DFT (PBEsol) gives O₆Si₂Ti in #5 an orientationally averaged effective hole mass (harmonic average) of 2.721 m_e. r2SCAN meta-GGA predicts that a sheet of CdBr2 (remark: doubtful) has an orientationally averaged effective hole mass (harmonic average) of 0.987 m_e. DFT-LDA gives ordered Ga₀.₇₅Al₀.₂₅Te₀.₁₂₅Se₀.₈₇₅ in #156 an orientationally averaged effective hole mass (harmonic average) of 0.265 m_e. DFT (PBEsol) gives ordered Ba₀.₅Sr₀.₅HfO₃ in #123 (ε_biax = +1% in the (100) plane) (remark: doubtful) an orientationally averaged effective hole mass (harmonic average) of 1.194 m_e. rev-vdW-DF2 gives ordered GeS₀.₅Se₀.₅ in #31 an orientationally averaged effective hole mass (harmonic average) of 0.314 m_e, an arithmetic mean of the Voigt and Reuss shear moduli of 20.08 GPa, a polycrystalline Young's modulus (Hill) of 48.92 GPa and a Voigt-Reuss-Hill Poisson ratio ν_VRH of 0.218. BLYP gives ordered Ba₀.₅Sr₀.₅TiO₃ in #225 an orientationally averaged effective hole mass (harmonic average) of 1.147 m_e. DFT (PBE) gives GeHfO₈Zr₂ in #25 an orientationally averaged effective hole mass (harmonic average) of 1.421 m_e. DFT (PBEsol) gives Cl₆Cs₂GaNa in #123 an orientationally averaged effective hole mass (harmonic average) of 1.692 m_e. rev-vdW-DF2 gives AlBN₂ in #25 (remark: doubtful) an orientationally averaged effective hole mass (harmonic average) of 1.060 m_e. DFT (PBE) gives sinoite (disilicon dinitride oxide) an orientationally averaged effective hole mass (harmonic average) of 2.304 m_e. DFT (PBEsol) predicts that smithsonite (zinc carbonate) (ε_biax = +0.5% in the (0001) plane) has an orientationally averaged effective hole mass (harmonic average) of 1.659 m_e, a strain energy per atom of 0.340 meV per atom and an average in-plane normal stress (+ tensile, − compressive) of 1.424 GPa. vdW-DF-cx predicts that zinc metastannate in #155 has an orientationally averaged effective hole mass (harmonic average) of 1.671 m_e. DFT (PBE) gives Ge₂N₄Sn in #74 (ε_biax = +0.75% in the (001) plane) an orientationally averaged effective hole mass (harmonic average) of 0.728 m_e, a strain energy per atom of 1.184 meV per atom and an average in-plane normal stress (+ tensile, − compressive) of 2.357 GPa. optB86b-vdW predicts that Ge₂N₄Si in #9 (ε_biax = -4.5% in the (010) plane) (remark: doubtful) has an orientationally averaged effective hole mass (harmonic average) of 1.157 m_e. r2SCAN meta-GGA gives Cd₂MgS₃ in #186 an orientationally averaged effective hole mass (harmonic average) of 0.501 m_e. DFT-LDA gives chalcopyrite BCuS₂ (ε_biax = -1.2% in the (001) plane) an orientationally averaged effective hole mass (harmonic average) of 0.572 m_e.